{"formula": "BaCaBiF", "sg": "P4/nmm", "xc": "HSE06 hybrid DFT", "volume [Å3/atom]": 31}
{"formula": "ordered HgS₀.₅Se₀.₅", "sg": "R3m", "xc": "r2SCAN meta-GGA", "volume [Å3/atom]": 28}
{"formula": "ZnTe (zinc telluride)", "sg": "P3m1", "xc": "DFT (PBEsol)", "wavenumber of the lowest-lying optical phonon at the Brillouin zone centre (negative if imaginary) [cm⁻¹]": 20.47}
{"formula": "ordered Sr₀.₅Ca₀.₅AuSb", "sg": "Cm", "xc": "AM05", "volume [Å3/atom]": 27}